Computed values

tetragonal Fe7Pd9 in I4/mmm, No. 139 | PBEsol+DMFT (remark: not the ground state) | largest paramagnetic-state d-shell local moment at long times 2.839 Bohr magnetons | max. instantaneous d moment 2.972 Bohr magnetons
IrNi3Ag6Al2 in P3m1, on the lattice of IrNi3Cu6Al2 | DFT-HSE06 | theoretical energy band gap 0.00 eV
V3Ni in Pm-3n, -3% uniaxial strain along [111] | PET-OMAD-S (machine-learned potential) | E(ε) − E(0) 8.027 meV atom⁻¹ | uniaxial tensile stress (negative in compression) -6.905 GPa
monoclinic Mg5VO6 in C2/m, No. 12 | rVV10+U+SOC | theoretical energy band gap 2.07 eV
δ-Pd2Al3 in P-3m1 | TM | density of electronic states g(E) within roughly 0.2 eV on either side of the Fermi level 0.236 states/eV per atom
trigonal NbVI6 in P-31m, No. 162, +1.5% uniaxial strain along [11-20] | HSE06+D3(BJ) | total magnetic moment per atom 0.25 Bohr magnetons per atom
tetragonal Rb2MoOCl5 in I4mm, No. 107, +1% biaxial strain in the (110) plane | OFR2 | total magnetic moment per atom 0.11 Bohr magnetons per atom
Co3Cu3Bi2 in Amm2, on the lattice of Co3Cu3Sn2 | DFT-PBEsol | mean nearest-neighbor separation 2.483 Å | mean distance d_avg of the 12 nearest atoms from the Bi site 2.669 Å
orthorhombic Sc2AuS in Cmcm, No. 63 | PET-OMat-S (machine-learned potential) | lowest zone-center optical phonon frequency (negative if imaginary) 43.29 cm^-1
rhombohedral ScInN2 in R-3m, No. 166 | PET-MAD-S 1.6 (machine-learned potential) | elastic stiffness constant C44 90.08 GPa | isotropic Poisson ratio (VRH) 0.253 | polycrystalline longitudinal sound velocity 7.271 km s⁻¹ | transverse acoustic velocity vT in polycrystalline form 4.180 km s⁻¹ | Debye temperature (elastic) 605.3 K
rhombohedral HgIn4As4Se in R3m, No. 160, +0.75% shear strain between [0001] and [1-100] | vdW-DF2 | E(ε) − E(0) 0.086 meV atom⁻¹ | shearing stress 0.114 GPa
ScInSe3 in P2/m | DFT-r2SCAN | V/N 31.2 Å³/atom